First-principles data

MS-PBEl run on orthorhombic TaNbNi2Pt2 (Pmm2, no. 25) finished: density of states within about 0.4 eV of the Fermi level = 0.649 states/eV per atom
DFT-HSE06 run on (001)-oriented monoclinic Bi2O2Se surface (C2/c, no. 15), 11.5 Å thick film finished: theoretical smallest direct gap = 2.663 eV
DFT (LDA) run on NiSi (Pmmn), C substituting for Si, 1 in 16 (remark: doubtful: it includes the strain energy of another functional's geometry) finished: substitution energy = 3.8 eV
GW (G0W0 from r²SCAN) run on Ca2RuH6 (Fm-3m) finished: theoretical band gap = 4.1 eV
DFT-r2SCAN run on cubic Nb4Mn4Ni4Al3Ga (P-43m, no. 215) finished: energy of formation = -0.2 eV per atom
DFT-PBEsol run on orthorhombic BaTiO3 (Amm2, no. 38), S incorporated on the O sublattice (next to 2 Ti), 1 in every 24 substituted finished: theoretical widest gap near the Fermi level = 1.906 eV, theoretical gap between filled and empty levels = 1.906 eV [measured: undoped BaTiO3 (tetragonal, P4mm): band gap 3.2 eV (approximate)]
PBEsol+DMFT run on monoclinic Nb7S12 (C2/m, no. 12) finished: largest lasting moment of a d shell in the paramagnet = 0.792 μB, largest instantaneous moment of a d shell = 1.788 μB, mass enhancement of the quasiparticles = 1.522
DFT-PBEsol run on (100)-oriented orthorhombic Cd5S3SeTe surface (Imm2, no. 44), 8.5 Å thick film finished: ionization potential = 5.3 eV
DFT-HSE06 run on ZrCoNiSn (F-43m), (110) surface, 4.4 Å film finished: theoretical band gap = 0.0 eV
HSEsol run on monoclinic HfVSnS6 (Cm, no. 8), 2D form, 2L finished: largest spin moment on one atom = 1.098 μB
DFT (LDA) run on (001)-oriented monoclinic NaSO2 surface (P2/c, no. 13), 8.6 Å thick film finished: work function = 4.0 eV
rev-vdW-DF2 run on orthorhombic TaW5Mo6 (Immm, no. 71), neutral antisite W on the Mo sublattice (next to 2 Ta and 6 W), supercell of 24 atoms finished: density of states within about 0.4 eV of the Fermi level = 0.486 states/eV per atom
DFT-r2SCAN run on cubic KTaO3, Sr incorporated on the K sublattice, 12.5% Sr doping finished: lattice constant a = 3.994 Å, mean distance from the doped site to its 12 nearest neighbours = 2.776 Å, change in volume per atom = 0.307 %
DFT-HSE06 run on tetragonal Ca2Pd4AlGe3 (P-4m2, no. 115) finished: density of states within about 0.4 eV of the Fermi level = 0.405 states/eV per atom
DFT-PBEsol run on (001)-oriented tetragonal Ba7GaBi2O2 surface (I4/mmm, no. 139), 14.4 Å thick film finished: theoretical band gap = 0.0 eV
DFT-HSE06 run on tetragonal MgHgZn2Te4 (I-4, no. 82), B incorporated on the Zn sublattice (site 1 of 2), 1 in every 8 substituted finished: theoretical widest gap near the Fermi level = 1.287 eV, theoretical gap between filled and empty levels = 0.000 eV
HISS run on tetragonal Ti5PtZn2 (I4/mmm, no. 139) finished: theoretical band gap = 0.0 eV
r²SCAN0 run on GaAl5N5P (R3), O substituting for N (site 2 of 3), 1 in 10 (remark: doubtful) finished: theoretical widest gap near the Fermi level = 2.353 eV
r²SCAN+rVV10 run on rhombohedral Ti7Co6 (R-3m, no. 166), neutral vacancy on the Ti sublattice (6-fold site), supercell of 52 atoms finished: density of states within about 0.4 eV of the Fermi level = 1.030 states/eV per atom
mBEEF run on (110)-oriented tetragonal RbAuC2 surface (P4/mmm, no. 123), 9.5 Å thick film finished: theoretical band gap = 2.3 eV
vdW-DF-C09 run on (010)-oriented monoclinic Au2Ag7Ga2 surface (C2/m, no. 12), 12.0 Å thick film (remark: doubtful: it includes the strain energy of another functional's geometry) finished: surface energy = 1.6 J/m²
DFT-HSE06 run on (101)-oriented tetragonal Sc5Ru4Pt surface (P4/mmm, no. 123), 12.5 Å thick film (remark: doubtful: it includes the strain energy of another functional's geometry) finished: surface energy = 2.3 J/m²
DFT-r2SCAN run on tetragonal Sc2NiGa (P4/mmm, no. 123), neutral vacancy on the Ga sublattice, supercell of 32 atoms finished: density of states within about 0.4 eV of the Fermi level = 0.610 states/eV per atom
r²SCAN+D3(BJ) run on La2Ir3RhSi4 (C222), In substituting for Si (next to 4 Ir and 1 Si), 1 in 12 finished: substitution energy = 1.8 eV